Formula, Case, Functional, Remark, C Bader charge (ground state) [e], "C Bader charge (core-hole state, incl. hole charge) [e]", Increase in the adsorbate's Bader electron population with the core hole (an overestimate of the charge transfer), max–min spread in initial-state C 1s chemical shifts among like atoms [eV]
amorphous SiO2 surface at a coverage of 4.1 OH per nm², "C atom (in C4H12N, which has no bond to the surface; bonded to 2 H, N and C; one of 2 alike) of reacted HNEt2 (turned into C4H12N (with H from the slab, with no bond to the surface)), 0.69 nm⁻² coverage", r²SCAN on r²SCAN+rVV10 geometries, "one small patch, and a learned potential made the glass; the surface is metastable, as it has a lower form; other products may be lower", 0.32, -0.78, 0.07, 0.20